Within r2SCAN+rVV10, the band of the O-H stretch of weakly hydrogen-bonded OH bonded to Si (2 modes per cell) at the reacting site before the step O-H* + HfCp(NMe2)3 → O-Hf(C5H5)(NMe2)2* + HNMe2 on SiO2(101) (α-cristobalite, 4.9 single silanols/nm²) (1.6 nm² cell) (remark: such values missed their lab check in r2SCAN+rVV10; rough for a hydrogen-bonded group) is found to have an anharmonicity-corrected wavenumber (Morse model) of 3499 cm^-1.

Within r2SCAN+rVV10//rev-vdW-DF2, breakdown of CCHCH(O)CHCCC already adsorbed on ruthenium (10-11) into CCHCH(O)CHCC* and adsorbed C (remark: not checked against measurements) is found to have a ΔE of reaction with adsorbates at infinite separation of -0.91 eV.

an adlayer of Cp on Al/Ni-terminated NiAl(110) (1.64 nm² cell) was studied in rev-vdW-DF2, where its eΦ at an adsorbate coverage of 0.6 per nm² equals 4.37 eV, its average net Bader charge on each adsorbate at 0.6 nm^-2 equals -0.88 e, its eΦ at an adsorbate coverage of 1.2 per nm² equals 3.99 eV, its average net Bader charge on each adsorbate at 1.2 nm^-2 equals -0.90 e, its eΦ at an adsorbate coverage of 1.8 per nm² equals 3.85 eV and its average net Bader charge on each adsorbate at 1.8 nm^-2 equals -0.82 e.

Within r²SCAN, an In atom (bonded to 5 O; 3.45 Å from the defect) at an O vacancy holding two H (charge +2; as one H on metal and a hydroxyl; the missing O was bonded to 2 In and 1 Ga; nearest metals Ga at 1.8 Å, In at 2.3 Å, In at 2.4 Å, Ga at 3.2 Å and In at 3.4 Å) in InGaZnO4 in a low-density amorphous state at 5.24 g/cm³ (remark: such values missed their lab check, which had only other elements; a learned potential made the glass) is found to have a ¹¹⁵In NMR quadrupolar coupling parameter C_Q of 185 MHz and a quadrupolar asymmetry of 0.78.

the elementary step MoO2I* + * → MoO2* + I* on Mo(110) was studied in harmonic transition-state theory on rev-vdW-DF2 (remark: this method missed its lab check on barriers), where its log10(k_rev/s⁻¹) at 300 °C, per site at unit coverages equals 9.8.

A copper-for-titanium substitution in anatase titanium dioxide (charge 0, spin 3/2, about C2v symmetry, nucleus: O with 3 Ti at 1.92 to 2.00 Å, 3.83 Å from the atom with the most spin, mean of 4 alike) was studied in HSE (remark: a lower, rearranged state exists), where its N_p↑ − N_p↓ in the atom's PAW sphere equals 0.031 electrons.

An interstitial nickel atom in α-alumina (space group No. 167) was studied in HSE (remark: a lower state may be missing; less sure for a partly filled d or f shell; the host's gap may be too narrow; this method missed its lab check), where its (2+/3+) triple donor level above the valence band equals 0.47 eV, its (2+/3+) triple donor level below the conduction band equals 7.64 eV, its (+/2+) double donor level above the valence band equals 4.51 eV, its (+/2+) double donor level below the conduction band equals 3.60 eV, its (0/+) donor level above the valence band equals 6.19 eV and its (0/+) donor level below the conduction band equals 1.92 eV.

Within PBEsol ΔSCF on r2SCAN+rVV10 geometries, an S atom (in C4H4S; bonded to C, and to 2 Co of the surface) of reacted thiophene (rearranged) on clean Co(0001) surface (coverage 1.19 per nm²) (remark: its lab check passed, but had no case like this; other products may be lower) is found to have an E_B(S 2p3/2) (E_F = 0, calibrated to one experimental line) of 162.38 eV.